Computed values

## NbTi₂Sc (space group P4/mmm, no. 123)
DFT-r2SCAN results
imaginary dielectric function ε_2 (interband only) at 0.5 eV: 75
imaginary dielectric function ε_2 (interband only) at 0.75 eV: 62
imaginary dielectric function ε_2 (interband only) at 1 eV: 44
imaginary dielectric function ε_2 (interband only) at 1.25 eV: 29
imaginary dielectric function ε_2 (interband only) at 1.5 eV: 22
imaginary dielectric function ε_2 (interband only) at 2 eV: 18

## LiY2Te3 (space group Immm)
r2SCAN+rVV10 results
imaginary dielectric function ε_2 (interband only) at 3 eV: 5.3
imaginary dielectric function ε_2 (interband only) at 5 eV: 8.6

## In₂Ni₄YLa (space group Pmm2, no. 25)
DFT-r2SCAN results
imaginary dielectric function ε_2 (interband only) at 0.5 eV: 75
imaginary dielectric function ε_2 (interband only) at 0.75 eV: 61
imaginary dielectric function ε_2 (interband only) at 1 eV: 38
imaginary dielectric function ε_2 (interband only) at 1.25 eV: 32
imaginary dielectric function ε_2 (interband only) at 1.5 eV: 25
imaginary dielectric function ε_2 (interband only) at 2 eV: 17

## Al₂NiZr (space group Cmcm, no. 63)
DFT-r2SCAN results
imaginary dielectric function ε_2 (interband only) at 3 eV: 13
imaginary dielectric function ε_2 (interband only) at 5 eV: 11

## ZrRhGa (space group Pnma)
DFT-r2SCAN results
imaginary dielectric function ε_2 (interband only) at 3 eV: 17
imaginary dielectric function ε_2 (interband only) at 5 eV: 8.8

## Sc₅AsSe₅ (space group C2/m, no. 12)
DFT-r2SCAN results
imaginary dielectric function ε_2 (interband only) at 0.5 eV: 7.1
imaginary dielectric function ε_2 (interband only) at 0.75 eV: 11
imaginary dielectric function ε_2 (interband only) at 1 eV: 5.6
imaginary dielectric function ε_2 (interband only) at 1.25 eV: 2.6
imaginary dielectric function ε_2 (interband only) at 1.5 eV: 1.6
imaginary dielectric function ε_2 (interband only) at 2 eV: 2.3

## Y6RhP2S3 (space group C2/m)
DFT-r2SCAN results
imaginary dielectric function ε_2 (interband only) at 3 eV: 7.0
imaginary dielectric function ε_2 (interband only) at 5 eV: 7.5

## NiSi (space group C2/m, no. 12)
DFT-r2SCAN results
imaginary dielectric function ε_2 (interband only) at 0.5 eV: 12
imaginary dielectric function ε_2 (interband only) at 0.75 eV: 12
imaginary dielectric function ε_2 (interband only) at 1 eV: 13
imaginary dielectric function ε_2 (interband only) at 1.25 eV: 14
imaginary dielectric function ε_2 (interband only) at 1.5 eV: 15
imaginary dielectric function ε_2 (interband only) at 2 eV: 17

## Zn₃Ir₂Ba (space group Cmcm, no. 63)
DFT-r2SCAN results
imaginary dielectric function ε_2 (interband only) at 3 eV: 7.4
imaginary dielectric function ε_2 (interband only) at 5 eV: 7.1

## Ca4HgCdPb2 (space group R-3m)
DFT-r2SCAN results
imaginary dielectric function ε_2 (interband only) at 0.5 eV: 122
imaginary dielectric function ε_2 (interband only) at 0.75 eV: 49
imaginary dielectric function ε_2 (interband only) at 1 eV: 70
imaginary dielectric function ε_2 (interband only) at 1.25 eV: 41
imaginary dielectric function ε_2 (interband only) at 1.5 eV: 23
imaginary dielectric function ε_2 (interband only) at 2 eV: 11

## GaIn₄Zr₅ (space group P4/mmm, no. 123)
DFT-r2SCAN results
imaginary dielectric function ε_2 (interband only) at 0.5 eV: 53
imaginary dielectric function ε_2 (interband only) at 0.75 eV: 18
imaginary dielectric function ε_2 (interband only) at 1 eV: 16
imaginary dielectric function ε_2 (interband only) at 1.25 eV: 24
imaginary dielectric function ε_2 (interband only) at 1.5 eV: 20
imaginary dielectric function ε_2 (interband only) at 2 eV: 17

## BaYbMgAs2 (space group Cmc21)
r2SCAN+rVV10 results
imaginary dielectric function ε_2 (interband only) at 3 eV: 8.0
imaginary dielectric function ε_2 (interband only) at 5 eV: 9.8

## ErPtZn (space group Pnma)
DFT-r2SCAN results
imaginary dielectric function ε_2 (interband only) at 3 eV: 11
imaginary dielectric function ε_2 (interband only) at 5 eV: 6.0

## Mn₂SbAs (space group P6̄m2, no. 187)
DFT-r2SCAN results
imaginary dielectric function ε_2 (interband only) at 3 eV: 10
imaginary dielectric function ε_2 (interband only) at 5 eV: 8.1

## Zn₂Au₃La (space group Cmcm, no. 63)
DFT-r2SCAN results
imaginary dielectric function ε_2 (interband only) at 0.5 eV: 93
imaginary dielectric function ε_2 (interband only) at 0.75 eV: 70
imaginary dielectric function ε_2 (interband only) at 1 eV: 41
imaginary dielectric function ε_2 (interband only) at 1.25 eV: 32
imaginary dielectric function ε_2 (interband only) at 1.5 eV: 20
imaginary dielectric function ε_2 (interband only) at 2 eV: 17

## Ga₄Pd₂Hf₃ (space group C2/m, no. 12)
DFT-r2SCAN results
imaginary dielectric function ε_2 (interband only) at 3 eV: 14
imaginary dielectric function ε_2 (interband only) at 5 eV: 11

## Ga₂Au₄Ag₃ (space group C2/m, no. 12)
DFT-r2SCAN results
imaginary dielectric function ε_2 (interband only) at 0.5 eV: 75
imaginary dielectric function ε_2 (interband only) at 0.75 eV: 60
imaginary dielectric function ε_2 (interband only) at 1 eV: 40
imaginary dielectric function ε_2 (interband only) at 1.25 eV: 32
imaginary dielectric function ε_2 (interband only) at 1.5 eV: 22
imaginary dielectric function ε_2 (interband only) at 2 eV: 9.2

## Pt₇Sb (space group Fm3̄m, no. 225)
DFT-r2SCAN results
imaginary dielectric function ε_2 (interband only) at 3 eV: 16
imaginary dielectric function ε_2 (interband only) at 5 eV: 7.6

## Ca3Ir2As4 (space group C2/m)
DFT-r2SCAN results
imaginary dielectric function ε_2 (interband only) at 3 eV: 9.2
imaginary dielectric function ε_2 (interband only) at 5 eV: 7.4

## CaSbTe₂F (space group P4/nmm, no. 129)
r2SCAN+rVV10 results
imaginary dielectric function ε_2 (interband only) at 3 eV: 4.8
imaginary dielectric function ε_2 (interband only) at 5 eV: 6.5

## PdMnTi₄ (space group P4/mmm, no. 123)
DFT-r2SCAN results
imaginary dielectric function ε_2 (interband only) at 3 eV: 14
imaginary dielectric function ε_2 (interband only) at 5 eV: 10

## CuRhBa₂N (space group P4/mmm, no. 123)
r2SCAN+rVV10 results
imaginary dielectric function ε_2 (interband only) at 0.5 eV: 2.5
imaginary dielectric function ε_2 (interband only) at 0.75 eV: 7.4
imaginary dielectric function ε_2 (interband only) at 1 eV: 9.5
imaginary dielectric function ε_2 (interband only) at 1.25 eV: 18
imaginary dielectric function ε_2 (interband only) at 1.5 eV: 13
imaginary dielectric function ε_2 (interband only) at 2 eV: 13

## La₄S₇ (space group I4̄2m, no. 121)
DFT-r2SCAN results
imaginary dielectric function ε_2 (interband only) at 0.5 eV: 0.90
imaginary dielectric function ε_2 (interband only) at 0.75 eV: 0.28
imaginary dielectric function ε_2 (interband only) at 1 eV: 0.19
imaginary dielectric function ε_2 (interband only) at 1.25 eV: 0.27
imaginary dielectric function ε_2 (interband only) at 1.5 eV: 0.38
imaginary dielectric function ε_2 (interband only) at 2 eV: 0.54

## Cu₈Si (space group I4/mmm, no. 139)
DFT-r2SCAN results
imaginary dielectric function ε_2 (interband only) at 3 eV: 8.0
imaginary dielectric function ε_2 (interband only) at 5 eV: 6.1